{"formula": "beta-Ga2O3", "sg": "C2/m, No. 12", "case": "complex formed by a lithium dopant on a gallium site and an oxygen vacancy defect, charge -2, on the O site with 3 Ga at 1.84 to 1.94 Å and the Ga site with 6 O at 1.94 to 2.07 Å, atom: Li with 5 O at 1.95 to 2.22 Å, part of the defect", "xc": "HSE06 ΔSCF on r2SCAN geometries", "remark": "such values missed their lab check, which had only other elements", "Li 1s core-level shift with respect to Li_Ga in the -2 charge state [eV]": 0.32}